Relaxed structures from a DFT study of an adlayer of atomic F on Ir(100)

They can include metastable forms and reference structures, such as a clean host or a free molecule. Learned potentials proposed many of the starting structures, and made any amorphous part.

A slab (F9Ir80), relaxed in rev-vdW-DF2 with the first 48 atoms held:
89
Lattice="10.9144 0 0 0 10.9144 0 0 0 22.5" pbc="T T F"
Ir 0 0 6
Ir 2.729 0 6
Ir 5.457 0 6
Ir 8.186 0 6
Ir 0 2.729 6
Ir 2.729 2.729 6
Ir 5.457 2.729 6
Ir 8.186 2.729 6
Ir 0 5.457 6
Ir 2.729 5.457 6
Ir 5.457 5.457 6
Ir 8.186 5.457 6
Ir 0 8.186 6
Ir 2.729 8.186 6
Ir 5.457 8.186 6
Ir 8.186 8.186 6
Ir 1.364 1.364 7.929
Ir 4.093 1.364 7.929
Ir 6.822 1.364 7.929
Ir 9.55 1.364 7.929
Ir 1.364 4.093 7.929
Ir 4.093 4.093 7.929
Ir 6.822 4.093 7.929
Ir 9.55 4.093 7.929
Ir 1.364 6.822 7.929
Ir 4.093 6.822 7.929
Ir 6.822 6.822 7.929
Ir 9.55 6.822 7.929
Ir 1.364 9.55 7.929
Ir 4.093 9.55 7.929
Ir 6.822 9.55 7.929
Ir 9.55 9.55 7.929
Ir 0 0 9.859
Ir 2.729 0 9.859
Ir 5.457 0 9.859
Ir 8.186 0 9.859
Ir 0 2.729 9.859
Ir 2.729 2.729 9.859
Ir 5.457 2.729 9.859
Ir 8.186 2.729 9.859
Ir 0 5.457 9.859
Ir 2.729 5.457 9.859
Ir 5.457 5.457 9.859
Ir 8.186 5.457 9.859
Ir 0 8.186 9.859
Ir 2.729 8.186 9.859
Ir 5.457 8.186 9.859
Ir 8.186 8.186 9.859
Ir 1.364 1.362 11.823
Ir 4.109 1.371 11.81
Ir 6.822 1.367 11.847
Ir 9.535 1.371 11.81
Ir 1.364 4.095 11.823
Ir 4.109 4.086 11.81
Ir 6.822 4.09 11.847
Ir 9.535 4.086 11.81
Ir 1.364 6.822 11.83
Ir 4.088 6.822 11.792
Ir 6.822 6.821 11.83
Ir 9.555 6.822 11.792
Ir 1.364 9.549 11.83
Ir 4.088 9.55 11.792
Ir 9.555 9.55 11.792
Ir 6.822 9.55 11.83
Ir 0.086 2.729 13.668
Ir 2.643 2.728 13.668
Ir 5.42 2.728 13.704
Ir 8.223 2.729 13.704
Ir 0.062 5.464 13.672
Ir 2.666 5.463 13.672
Ir 5.513 5.476 13.669
Ir 8.13 5.476 13.669
Ir 0.061 8.186 13.669
Ir 2.667 8.185 13.669
Ir 5.514 8.185 13.664
Ir 8.129 8.186 13.664
Ir 0.062 10.908 13.672
Ir 2.666 10.908 13.672
Ir 5.513 10.895 13.669
Ir 8.13 10.896 13.669
F 4.092 5.462 15.218
F 9.551 5.462 15.219
F 4.088 8.186 15.216
F 9.555 8.186 15.216
F 4.092 10.91 15.219
F 9.551 10.91 15.218
F 3.973 2.729 15.268
F 6.821 2.729 15.304
F 9.67 2.729 15.268

A slab (F9Ir80), relaxed in rev-vdW-DF2 with the first 48 atoms held:
89
Lattice="10.9144 0 0 0 10.9144 0 0 0 22.5" pbc="T T F"
Ir 0 0 6
Ir 2.729 0 6
Ir 5.457 0 6
Ir 8.186 0 6
Ir 0 2.729 6
Ir 2.729 2.729 6
Ir 5.457 2.729 6
Ir 8.186 2.729 6
Ir 0 5.457 6
Ir 2.729 5.457 6
Ir 5.457 5.457 6
Ir 8.186 5.457 6
Ir 0 8.186 6
Ir 2.729 8.186 6
Ir 5.457 8.186 6
Ir 8.186 8.186 6
Ir 1.364 1.364 7.929
Ir 4.093 1.364 7.929
Ir 6.822 1.364 7.929
Ir 9.55 1.364 7.929
Ir 1.364 4.093 7.929
Ir 4.093 4.093 7.929
Ir 6.822 4.093 7.929
Ir 9.55 4.093 7.929
Ir 1.364 6.822 7.929
Ir 4.093 6.822 7.929
Ir 6.822 6.822 7.929
Ir 9.55 6.822 7.929
Ir 1.364 9.55 7.929
Ir 4.093 9.55 7.929
Ir 6.822 9.55 7.929
Ir 9.55 9.55 7.929
Ir 0 0 9.859
Ir 2.729 0 9.859
Ir 5.457 0 9.859
Ir 8.186 0 9.859
Ir 0 2.729 9.859
Ir 2.729 2.729 9.859
Ir 5.457 2.729 9.859
Ir 8.186 2.729 9.859
Ir 0 5.457 9.859
Ir 2.729 5.457 9.859
Ir 5.457 5.457 9.859
Ir 8.186 5.457 9.859
Ir 0 8.186 9.859
Ir 2.729 8.186 9.859
Ir 5.457 8.186 9.859
Ir 8.186 8.186 9.859
Ir 1.359 1.367 11.831
Ir 4.093 1.362 11.791
Ir 6.827 1.367 11.831
Ir 9.55 1.362 11.786
Ir 1.359 4.09 11.831
Ir 4.093 4.095 11.791
Ir 6.827 4.09 11.831
Ir 9.55 4.095 11.786
Ir 1.379 6.807 11.816
Ir 6.807 6.807 11.816
Ir 9.55 6.839 11.807
Ir 9.55 9.533 11.807
Ir 1.379 9.565 11.816
Ir 6.807 9.565 11.816
Ir 4.093 6.843 11.857
Ir 4.093 9.528 11.857
Ir 0.047 0.003 13.67
Ir 2.653 0.021 13.674
Ir 5.533 0.021 13.674
Ir 8.139 0.003 13.67
Ir 0.057 2.729 13.665
Ir 2.666 2.729 13.666
Ir 5.519 2.729 13.666
Ir 8.129 2.729 13.665
Ir 2.653 5.436 13.674
Ir 5.533 5.436 13.674
Ir 0.047 5.454 13.67
Ir 8.139 5.454 13.67
Ir 2.644 8.186 13.699
Ir 5.542 8.186 13.699
Ir 8.276 8.186 13.67
Ir 10.825 8.186 13.67
F 9.55 0.001 15.239
F 4.093 2.729 15.212
F 9.55 2.728 15.215
F 4.093 5.46 15.203
F 9.55 5.456 15.239
F 4.093 8.186 15.228
F 4.093 10.913 15.203
F 1.204 8.186 15.314
F 6.981 8.186 15.314

A slab (F9Ir80), relaxed in rev-vdW-DF2 with the first 48 atoms held:
89
Lattice="10.9144 0 0 0 10.9144 0 0 0 22.5" pbc="T T F"
Ir 0 0 6
Ir 2.729 0 6
Ir 5.457 0 6
Ir 8.186 0 6
Ir 0 2.729 6
Ir 2.729 2.729 6
Ir 5.457 2.729 6
Ir 8.186 2.729 6
Ir 0 5.457 6
Ir 2.729 5.457 6
Ir 5.457 5.457 6
Ir 8.186 5.457 6
Ir 0 8.186 6
Ir 2.729 8.186 6
Ir 5.457 8.186 6
Ir 8.186 8.186 6
Ir 1.364 1.364 7.929
Ir 4.093 1.364 7.929
Ir 6.822 1.364 7.929
Ir 9.55 1.364 7.929
Ir 1.364 4.093 7.929
Ir 4.093 4.093 7.929
Ir 6.822 4.093 7.929
Ir 9.55 4.093 7.929
Ir 1.364 6.822 7.929
Ir 4.093 6.822 7.929
Ir 6.822 6.822 7.929
Ir 9.55 6.822 7.929
Ir 1.364 9.55 7.929
Ir 4.093 9.55 7.929
Ir 6.822 9.55 7.929
Ir 9.55 9.55 7.929
Ir 0 0 9.859
Ir 2.729 0 9.859
Ir 5.457 0 9.859
Ir 8.186 0 9.859
Ir 0 2.729 9.859
Ir 2.729 2.729 9.859
Ir 5.457 2.729 9.859
Ir 8.186 2.729 9.859
Ir 0 5.457 9.859
Ir 2.729 5.457 9.859
Ir 5.457 5.457 9.859
Ir 8.186 5.457 9.859
Ir 0 8.186 9.859
Ir 2.729 8.186 9.859
Ir 5.457 8.186 9.859
Ir 8.186 8.186 9.859
Ir 1.368 1.366 11.793
Ir 4.095 1.363 11.831
Ir 6.819 1.36 11.791
Ir 9.547 1.369 11.832
Ir 1.368 4.092 11.793
Ir 4.095 4.094 11.831
Ir 6.819 4.097 11.791
Ir 9.547 4.089 11.832
Ir 1.354 6.829 11.821
Ir 4.09 6.825 11.833
Ir 6.826 6.842 11.82
Ir 9.564 6.808 11.819
Ir 1.354 9.543 11.821
Ir 4.09 9.547 11.833
Ir 6.826 9.529 11.82
Ir 9.564 9.564 11.819
Ir 2.799 0.005 13.675
Ir 5.405 0.015 13.674
Ir 8.237 -0.001 13.67
Ir 10.847 0.016 13.669
Ir 2.788 2.729 13.669
Ir 5.395 2.729 13.667
Ir 8.244 2.729 13.668
Ir 10.856 2.729 13.665
Ir 5.405 5.443 13.674
Ir 10.847 5.441 13.669
Ir 2.799 5.452 13.675
Ir 8.237 5.458 13.67
Ir 2.81 8.186 13.662
Ir 5.466 8.186 13.693
Ir 8.127 8.186 13.657
Ir 10.892 8.186 13.695
F 1.363 -0.001 15.208
F 1.365 2.729 15.216
F 6.819 2.729 15.213
F 1.363 5.458 15.207
F 6.821 5.46 15.228
F 1.459 8.186 15.242
F 6.821 10.911 15.228
F 9.424 8.186 15.296
F 5.504 8.186 15.623

A slab (F9Ir80), relaxed in rev-vdW-DF2 with the first 48 atoms held:
89
Lattice="10.9144 0 0 0 10.9144 0 0 0 22.5" pbc="T T F"
Ir 0 0 6
Ir 2.729 0 6
Ir 5.457 0 6
Ir 8.186 0 6
Ir 0 2.729 6
Ir 2.729 2.729 6
Ir 5.457 2.729 6
Ir 8.186 2.729 6
Ir 0 5.457 6
Ir 2.729 5.457 6
Ir 5.457 5.457 6
Ir 8.186 5.457 6
Ir 0 8.186 6
Ir 2.729 8.186 6
Ir 5.457 8.186 6
Ir 8.186 8.186 6
Ir 1.364 1.364 7.929
Ir 4.093 1.364 7.929
Ir 6.822 1.364 7.929
Ir 9.55 1.364 7.929
Ir 1.364 4.093 7.929
Ir 4.093 4.093 7.929
Ir 6.822 4.093 7.929
Ir 9.55 4.093 7.929
Ir 1.364 6.822 7.929
Ir 4.093 6.822 7.929
Ir 6.822 6.822 7.929
Ir 9.55 6.822 7.929
Ir 1.364 9.55 7.929
Ir 4.093 9.55 7.929
Ir 6.822 9.55 7.929
Ir 9.55 9.55 7.929
Ir 0 0 9.859
Ir 2.729 0 9.859
Ir 5.457 0 9.859
Ir 8.186 0 9.859
Ir 0 2.729 9.859
Ir 2.729 2.729 9.859
Ir 5.457 2.729 9.859
Ir 8.186 2.729 9.859
Ir 0 5.457 9.859
Ir 2.729 5.457 9.859
Ir 5.457 5.457 9.859
Ir 8.186 5.457 9.859
Ir 0 8.186 9.859
Ir 2.729 8.186 9.859
Ir 5.457 8.186 9.859
Ir 8.186 8.186 9.859
Ir 1.364 1.363 11.832
Ir 4.091 1.362 11.791
Ir 6.822 1.374 11.834
Ir 9.552 1.362 11.791
Ir 1.364 4.094 11.832
Ir 4.091 4.095 11.791
Ir 6.822 4.083 11.835
Ir 9.552 4.095 11.791
Ir 1.365 6.829 11.84
Ir 4.094 6.841 11.827
Ir 6.822 6.794 11.798
Ir 9.55 6.841 11.827
Ir 1.365 9.543 11.839
Ir 4.094 9.531 11.827
Ir 9.55 9.53 11.827
Ir 6.822 9.578 11.798
Ir 5.44 8.186 13.645
Ir 8.204 8.186 13.646
Ir 0.058 0.014 13.674
Ir 2.671 0.014 13.674
Ir 0.06 2.729 13.667
Ir 2.669 2.729 13.667
Ir 5.516 2.728 13.67
Ir 8.128 2.728 13.67
Ir 0.058 5.443 13.675
Ir 2.671 5.443 13.675
Ir 5.516 5.461 13.67
Ir 8.127 5.461 13.67
Ir 2.737 8.186 13.699
Ir 10.907 8.186 13.7
Ir 5.516 10.911 13.67
Ir 8.127 10.91 13.67
F 4.094 -0.001 15.221
F 9.549 -0.001 15.222
F 4.094 2.728 15.215
F 9.549 2.728 15.215
F 4.094 5.457 15.221
F 9.549 5.457 15.222
F 6.822 8.185 15.264
F 2.83 8.187 15.615
F 10.816 8.187 15.616

A slab (F12Ir80), relaxed in rev-vdW-DF2 with the first 48 atoms held:
92
Lattice="10.9144 0 0 0 10.9144 0 0 0 22.5" pbc="T T F"
Ir 0 0 6
Ir 2.729 0 6
Ir 5.457 0 6
Ir 8.186 0 6
Ir 0 2.729 6
Ir 2.729 2.729 6
Ir 5.457 2.729 6
Ir 8.186 2.729 6
Ir 0 5.457 6
Ir 2.729 5.457 6
Ir 5.457 5.457 6
Ir 8.186 5.457 6
Ir 0 8.186 6
Ir 2.729 8.186 6
Ir 5.457 8.186 6
Ir 8.186 8.186 6
Ir 1.364 1.364 7.929
Ir 4.093 1.364 7.929
Ir 6.822 1.364 7.929
Ir 9.55 1.364 7.929
Ir 1.364 4.093 7.929
Ir 4.093 4.093 7.929
Ir 6.822 4.093 7.929
Ir 9.55 4.093 7.929
Ir 1.364 6.822 7.929
Ir 4.093 6.822 7.929
Ir 6.822 6.822 7.929
Ir 9.55 6.822 7.929
Ir 1.364 9.55 7.929
Ir 4.093 9.55 7.929
Ir 6.822 9.55 7.929
Ir 9.55 9.55 7.929
Ir 0 0 9.859
Ir 2.729 0 9.859
Ir 5.457 0 9.859
Ir 8.186 0 9.859
Ir 0 2.729 9.859
Ir 2.729 2.729 9.859
Ir 5.457 2.729 9.859
Ir 8.186 2.729 9.859
Ir 0 5.457 9.859
Ir 2.729 5.457 9.859
Ir 5.457 5.457 9.859
Ir 8.186 5.457 9.859
Ir 0 8.186 9.859
Ir 2.729 8.186 9.859
Ir 5.457 8.186 9.859
Ir 8.186 8.186 9.859
Ir 1.365 1.365 11.805
Ir 4.114 1.364 11.799
Ir 9.53 1.365 11.798
Ir 1.365 4.092 11.804
Ir 4.114 4.093 11.799
Ir 9.529 4.093 11.799
Ir 1.365 6.821 11.804
Ir 4.113 6.822 11.798
Ir 9.53 6.821 11.798
Ir 1.364 9.55 11.804
Ir 4.113 9.55 11.798
Ir 9.53 9.55 11.798
Ir 6.822 1.363 11.871
Ir 6.822 4.094 11.871
Ir 6.821 6.823 11.871
Ir 6.822 9.55 11.872
Ir 0.098 0 13.666
Ir 2.63 -0.001 13.667
Ir 5.378 0.001 13.687
Ir 8.265 0 13.687
Ir 0.098 2.728 13.667
Ir 2.631 2.728 13.668
Ir 5.378 2.729 13.687
Ir 8.264 2.729 13.687
Ir 0.098 5.457 13.667
Ir 2.629 5.457 13.668
Ir 5.378 5.456 13.687
Ir 8.265 5.457 13.687
Ir 0.098 8.186 13.667
Ir 2.631 8.186 13.667
Ir 5.377 8.185 13.687
Ir 8.266 8.186 13.687
F 6.821 0.001 15.219
F 6.821 2.728 15.22
F 6.822 5.458 15.222
F 6.821 8.188 15.219
F 3.946 0.001 15.272
F 9.698 0 15.271
F 3.942 2.729 15.271
F 9.698 2.728 15.271
F 3.946 5.456 15.271
F 9.699 5.456 15.271
F 3.946 8.185 15.271
F 9.698 8.185 15.271

A slab (F12Ir80), relaxed in rev-vdW-DF2 with the first 48 atoms held:
92
Lattice="10.9144 0 0 0 10.9144 0 0 0 22.5" pbc="T T F"
Ir 0 0 6
Ir 2.729 0 6
Ir 5.457 0 6
Ir 8.186 0 6
Ir 0 2.729 6
Ir 2.729 2.729 6
Ir 5.457 2.729 6
Ir 8.186 2.729 6
Ir 0 5.457 6
Ir 2.729 5.457 6
Ir 5.457 5.457 6
Ir 8.186 5.457 6
Ir 0 8.186 6
Ir 2.729 8.186 6
Ir 5.457 8.186 6
Ir 8.186 8.186 6
Ir 1.364 1.364 7.929
Ir 4.093 1.364 7.929
Ir 6.822 1.364 7.929
Ir 9.55 1.364 7.929
Ir 1.364 4.093 7.929
Ir 4.093 4.093 7.929
Ir 6.822 4.093 7.929
Ir 9.55 4.093 7.929
Ir 1.364 6.822 7.929
Ir 4.093 6.822 7.929
Ir 6.822 6.822 7.929
Ir 9.55 6.822 7.929
Ir 1.364 9.55 7.929
Ir 4.093 9.55 7.929
Ir 6.822 9.55 7.929
Ir 9.55 9.55 7.929
Ir 0 0 9.859
Ir 2.729 0 9.859
Ir 5.457 0 9.859
Ir 8.186 0 9.859
Ir 0 2.729 9.859
Ir 2.729 2.729 9.859
Ir 5.457 2.729 9.859
Ir 8.186 2.729 9.859
Ir 0 5.457 9.859
Ir 2.729 5.457 9.859
Ir 5.457 5.457 9.859
Ir 8.186 5.457 9.859
Ir 0 8.186 9.859
Ir 2.729 8.186 9.859
Ir 5.457 8.186 9.859
Ir 8.186 8.186 9.859
Ir 6.837 1.347 11.833
Ir 1.347 1.352 11.796
Ir 4.101 1.375 11.802
Ir 9.547 1.379 11.837
Ir 1.347 4.105 11.796
Ir 4.101 4.082 11.802
Ir 6.837 4.11 11.833
Ir 9.547 4.078 11.837
Ir 1.368 6.823 11.807
Ir 4.117 6.819 11.794
Ir 9.524 6.82 11.798
Ir 1.368 9.548 11.807
Ir 4.117 9.552 11.794
Ir 9.524 9.551 11.798
Ir 6.815 6.822 11.875
Ir 6.815 9.549 11.875
Ir 2.642 0.004 13.664
Ir 5.371 0.013 13.693
Ir 0.09 2.728 13.696
Ir 2.803 2.728 13.657
Ir 5.341 2.729 13.669
Ir 8.141 2.729 13.683
Ir 5.371 5.444 13.693
Ir 0.108 5.47 13.671
Ir 2.642 5.452 13.664
Ir 8.248 5.46 13.686
Ir 0.102 8.186 13.67
Ir 2.635 8.185 13.664
Ir 5.375 8.186 13.69
Ir 8.264 8.186 13.685
Ir 0.108 10.901 13.671
Ir 8.248 10.912 13.686
F 6.688 2.729 15.245
F 9.568 2.728 15.233
F 6.813 5.465 15.227
F 6.819 8.186 15.218
F 6.813 10.906 15.227
F 3.937 0.026 15.29
F 9.692 0.015 15.258
F 1.521 2.73 15.306
F 3.937 5.434 15.29
F 9.691 5.442 15.258
F 3.945 8.187 15.274
F 9.697 8.186 15.269

A slab (F12Ir80), relaxed in rev-vdW-DF2 with the first 48 atoms held:
92
Lattice="10.9144 0 0 0 10.9144 0 0 0 22.5" pbc="T T F"
Ir 0 0 6
Ir 2.729 0 6
Ir 5.457 0 6
Ir 8.186 0 6
Ir 0 2.729 6
Ir 2.729 2.729 6
Ir 5.457 2.729 6
Ir 8.186 2.729 6
Ir 0 5.457 6
Ir 2.729 5.457 6
Ir 5.457 5.457 6
Ir 8.186 5.457 6
Ir 0 8.186 6
Ir 2.729 8.186 6
Ir 5.457 8.186 6
Ir 8.186 8.186 6
Ir 1.364 1.364 7.929
Ir 4.093 1.364 7.929
Ir 6.822 1.364 7.929
Ir 9.55 1.364 7.929
Ir 1.364 4.093 7.929
Ir 4.093 4.093 7.929
Ir 6.822 4.093 7.929
Ir 9.55 4.093 7.929
Ir 1.364 6.822 7.929
Ir 4.093 6.822 7.929
Ir 6.822 6.822 7.929
Ir 9.55 6.822 7.929
Ir 1.364 9.55 7.929
Ir 4.093 9.55 7.929
Ir 6.822 9.55 7.929
Ir 9.55 9.55 7.929
Ir 0 0 9.859
Ir 2.729 0 9.859
Ir 5.457 0 9.859
Ir 8.186 0 9.859
Ir 0 2.729 9.859
Ir 2.729 2.729 9.859
Ir 5.457 2.729 9.859
Ir 8.186 2.729 9.859
Ir 0 5.457 9.859
Ir 2.729 5.457 9.859
Ir 5.457 5.457 9.859
Ir 8.186 5.457 9.859
Ir 0 8.186 9.859
Ir 2.729 8.186 9.859
Ir 5.457 8.186 9.859
Ir 8.186 8.186 9.859
Ir 1.364 1.363 11.806
Ir 4.122 1.364 11.799
Ir 9.521 1.364 11.799
Ir 1.364 4.093 11.806
Ir 4.122 4.092 11.799
Ir 9.521 4.093 11.799
Ir 1.364 6.827 11.828
Ir 4.083 6.82 11.8
Ir 6.822 6.813 11.835
Ir 9.56 6.82 11.8
Ir 1.364 9.544 11.828
Ir 4.083 9.551 11.8
Ir 6.822 9.558 11.835
Ir 9.56 9.551 11.8
Ir 6.822 1.365 11.864
Ir 6.822 4.092 11.864
Ir 0.09 0.009 13.664
Ir 2.639 0.009 13.664
Ir 0.096 2.728 13.665
Ir 2.632 2.728 13.665
Ir 5.381 2.728 13.688
Ir 8.262 2.728 13.688
Ir 0.09 5.447 13.664
Ir 2.639 5.446 13.664
Ir 5.399 5.471 13.692
Ir 8.245 5.471 13.692
Ir 2.761 8.185 13.698
Ir 5.54 8.185 13.659
Ir 8.103 8.185 13.659
Ir 10.882 8.185 13.698
Ir 5.399 10.899 13.692
Ir 8.244 10.899 13.692
F 6.822 2.728 15.221
F 6.822 0.004 15.255
F 3.951 2.728 15.27
F 9.692 2.728 15.27
F 3.956 5.468 15.266
F 6.822 5.452 15.255
F 9.687 5.468 15.266
F 1.364 8.184 15.295
F 4.21 8.185 15.256
F 9.433 8.185 15.256
F 3.956 10.903 15.266
F 9.688 10.903 15.266

A slab (F12Ir80), relaxed in rev-vdW-DF2 with the first 48 atoms held:
92
Lattice="10.9144 0 0 0 10.9144 0 0 0 22.5" pbc="T T F"
Ir 0 0 6
Ir 2.729 0 6
Ir 5.457 0 6
Ir 8.186 0 6
Ir 0 2.729 6
Ir 2.729 2.729 6
Ir 5.457 2.729 6
Ir 8.186 2.729 6
Ir 0 5.457 6
Ir 2.729 5.457 6
Ir 5.457 5.457 6
Ir 8.186 5.457 6
Ir 0 8.186 6
Ir 2.729 8.186 6
Ir 5.457 8.186 6
Ir 8.186 8.186 6
Ir 1.364 1.364 7.929
Ir 4.093 1.364 7.929
Ir 6.822 1.364 7.929
Ir 9.55 1.364 7.929
Ir 1.364 4.093 7.929
Ir 4.093 4.093 7.929
Ir 6.822 4.093 7.929
Ir 9.55 4.093 7.929
Ir 1.364 6.822 7.929
Ir 4.093 6.822 7.929
Ir 6.822 6.822 7.929
Ir 9.55 6.822 7.929
Ir 1.364 9.55 7.929
Ir 4.093 9.55 7.929
Ir 6.822 9.55 7.929
Ir 9.55 9.55 7.929
Ir 0 0 9.859
Ir 2.729 0 9.859
Ir 5.457 0 9.859
Ir 8.186 0 9.859
Ir 0 2.729 9.859
Ir 2.729 2.729 9.859
Ir 5.457 2.729 9.859
Ir 8.186 2.729 9.859
Ir 0 5.457 9.859
Ir 2.729 5.457 9.859
Ir 5.457 5.457 9.859
Ir 8.186 5.457 9.859
Ir 0 8.186 9.859
Ir 2.729 8.186 9.859
Ir 5.457 8.186 9.859
Ir 8.186 8.186 9.859
Ir 1.367 1.368 11.809
Ir 4.12 1.36 11.796
Ir 9.522 1.367 11.8
Ir 1.367 4.09 11.809
Ir 4.12 4.098 11.797
Ir 9.522 4.091 11.8
Ir 1.351 6.811 11.799
Ir 4.097 6.836 11.812
Ir 6.827 6.82 11.845
Ir 9.557 6.82 11.806
Ir 4.097 9.536 11.812
Ir 1.351 9.561 11.799
Ir 6.827 9.552 11.845
Ir 9.557 9.552 11.806
Ir 6.818 1.363 11.872
Ir 6.818 4.094 11.872
Ir 2.783 8.186 13.648
Ir 8.128 8.186 13.647
Ir 0.1 0.006 13.664
Ir 0.097 2.729 13.668
Ir 2.633 2.729 13.668
Ir 5.377 2.729 13.689
Ir 8.265 2.729 13.689
Ir 0.1 5.452 13.664
Ir 2.641 5.466 13.664
Ir 5.382 5.46 13.698
Ir 8.243 5.477 13.69
Ir 0.031 8.186 13.693
Ir 5.444 8.186 13.686
Ir 2.641 10.906 13.664
Ir 5.382 10.912 13.698
Ir 8.243 10.896 13.69
F 6.816 0.007 15.24
F 6.822 2.728 15.218
F 6.816 5.451 15.241
F 9.46 8.186 15.239
F 3.947 2.729 15.273
F 9.697 2.729 15.273
F 3.946 5.491 15.279
F 9.689 5.473 15.258
F 1.496 8.187 15.289
F 3.945 10.882 15.279
F 9.689 10.899 15.258
F 5.46 8.186 15.608

A slab (F16Ir80), relaxed in rev-vdW-DF2 with the first 48 atoms held:
96
Lattice="10.9144 0 0 0 10.9144 0 0 0 22.5" pbc="T T F"
Ir 0 0 6
Ir 2.729 0 6
Ir 5.457 0 6
Ir 8.186 0 6
Ir 0 2.729 6
Ir 2.729 2.729 6
Ir 5.457 2.729 6
Ir 8.186 2.729 6
Ir 0 5.457 6
Ir 2.729 5.457 6
Ir 5.457 5.457 6
Ir 8.186 5.457 6
Ir 0 8.186 6
Ir 2.729 8.186 6
Ir 5.457 8.186 6
Ir 8.186 8.186 6
Ir 1.364 1.364 7.929
Ir 4.093 1.364 7.929
Ir 6.822 1.364 7.929
Ir 9.55 1.364 7.929
Ir 1.364 4.093 7.929
Ir 4.093 4.093 7.929
Ir 6.822 4.093 7.929
Ir 9.55 4.093 7.929
Ir 1.364 6.822 7.929
Ir 4.093 6.822 7.929
Ir 6.822 6.822 7.929
Ir 9.55 6.822 7.929
Ir 1.364 9.55 7.929
Ir 4.093 9.55 7.929
Ir 6.822 9.55 7.929
Ir 9.55 9.55 7.929
Ir 0 0 9.859
Ir 2.729 0 9.859
Ir 5.457 0 9.859
Ir 8.186 0 9.859
Ir 0 2.729 9.859
Ir 2.729 2.729 9.859
Ir 5.457 2.729 9.859
Ir 8.186 2.729 9.859
Ir 0 5.457 9.859
Ir 2.729 5.457 9.859
Ir 5.457 5.457 9.859
Ir 8.186 5.457 9.859
Ir 0 8.186 9.859
Ir 2.729 8.186 9.859
Ir 5.457 8.186 9.859
Ir 8.186 8.186 9.859
Ir 1.364 1.365 11.824
Ir 4.093 1.366 11.824
Ir 6.821 1.365 11.824
Ir 9.55 1.366 11.824
Ir 1.364 4.088 11.823
Ir 4.093 4.089 11.824
Ir 6.822 4.088 11.823
Ir 9.55 4.089 11.824
Ir 1.364 6.822 11.825
Ir 4.093 6.824 11.823
Ir 6.821 6.822 11.825
Ir 9.55 6.824 11.823
Ir 1.364 9.546 11.824
Ir 4.093 9.546 11.824
Ir 6.821 9.546 11.824
Ir 9.55 9.546 11.824
Ir 0 -0.001 13.696
Ir 2.728 -0.001 13.696
Ir 5.457 -0.001 13.696
Ir 8.185 -0.001 13.696
Ir 0 2.727 13.679
Ir 2.729 2.727 13.679
Ir 5.457 2.727 13.679
Ir 8.186 2.727 13.679
Ir -0.001 5.456 13.696
Ir 2.729 5.457 13.696
Ir 5.457 5.457 13.696
Ir 8.186 5.456 13.696
Ir 0 8.184 13.679
Ir 2.729 8.184 13.679
Ir 5.457 8.184 13.679
Ir 8.186 8.184 13.679
F 4.091 5.443 15.282
F 9.549 5.445 15.282
F 1.363 5.461 15.281
F 6.82 5.461 15.281
F 1.363 10.912 15.281
F 4.092 10.91 15.281
F 6.82 10.912 15.281
F 9.549 10.909 15.281
F -0.001 2.729 15.571
F 2.729 2.729 15.571
F 5.456 2.729 15.571
F 8.185 2.729 15.571
F -0.001 8.186 15.571
F 2.728 8.186 15.571
F 5.456 8.187 15.571
F 8.185 8.186 15.571

A slab (F16Ir80), relaxed in rev-vdW-DF2 with the first 48 atoms held:
96
Lattice="10.9144 0 0 0 10.9144 0 0 0 22.5" pbc="T T F"
Ir 0 0 6
Ir 2.729 0 6
Ir 5.457 0 6
Ir 8.186 0 6
Ir 0 2.729 6
Ir 2.729 2.729 6
Ir 5.457 2.729 6
Ir 8.186 2.729 6
Ir 0 5.457 6
Ir 2.729 5.457 6
Ir 5.457 5.457 6
Ir 8.186 5.457 6
Ir 0 8.186 6
Ir 2.729 8.186 6
Ir 5.457 8.186 6
Ir 8.186 8.186 6
Ir 1.364 1.364 7.929
Ir 4.093 1.364 7.929
Ir 6.822 1.364 7.929
Ir 9.55 1.364 7.929
Ir 1.364 4.093 7.929
Ir 4.093 4.093 7.929
Ir 6.822 4.093 7.929
Ir 9.55 4.093 7.929
Ir 1.364 6.822 7.929
Ir 4.093 6.822 7.929
Ir 6.822 6.822 7.929
Ir 9.55 6.822 7.929
Ir 1.364 9.55 7.929
Ir 4.093 9.55 7.929
Ir 6.822 9.55 7.929
Ir 9.55 9.55 7.929
Ir 0 0 9.859
Ir 2.729 0 9.859
Ir 5.457 0 9.859
Ir 8.186 0 9.859
Ir 0 2.729 9.859
Ir 2.729 2.729 9.859
Ir 5.457 2.729 9.859
Ir 8.186 2.729 9.859
Ir 0 5.457 9.859
Ir 2.729 5.457 9.859
Ir 5.457 5.457 9.859
Ir 8.186 5.457 9.859
Ir 0 8.186 9.859
Ir 2.729 8.186 9.859
Ir 5.457 8.186 9.859
Ir 8.186 8.186 9.859
Ir 1.364 1.367 11.822
Ir 4.093 1.364 11.822
Ir 6.821 1.367 11.822
Ir 9.55 1.364 11.823
Ir 1.365 4.099 11.817
Ir 4.093 4.096 11.818
Ir 6.821 4.099 11.817
Ir 9.55 4.096 11.819
Ir 1.364 6.819 11.818
Ir 4.093 6.816 11.817
Ir 6.821 6.818 11.818
Ir 9.55 6.816 11.817
Ir 4.093 9.548 11.821
Ir 9.55 9.547 11.821
Ir 1.364 9.55 11.822
Ir 6.821 9.55 11.822
Ir 0 0 13.688
Ir 2.729 0 13.688
Ir 5.456 0 13.688
Ir 8.187 0.001 13.687
Ir 0.002 2.74 13.688
Ir 2.729 2.74 13.689
Ir 5.456 2.74 13.689
Ir 8.185 2.74 13.688
Ir 0 5.457 13.674
Ir 2.728 5.457 13.674
Ir 5.457 5.457 13.674
Ir 8.186 5.457 13.674
Ir 0 8.174 13.689
Ir 2.73 8.174 13.689
Ir 5.457 8.174 13.688
Ir 8.185 8.174 13.689
F 4.093 0.005 15.289
F 9.55 0.005 15.288
F 1.365 2.744 15.282
F 6.821 2.745 15.281
F 4.093 2.756 15.282
F 9.55 2.757 15.279
F 1.364 8.16 15.281
F 4.093 8.169 15.282
F 6.822 8.161 15.281
F 9.55 8.169 15.28
F 1.364 10.907 15.288
F 6.821 10.907 15.287
F 0 5.457 15.568
F 2.729 5.458 15.568
F 5.458 5.457 15.568
F 8.185 5.458 15.568
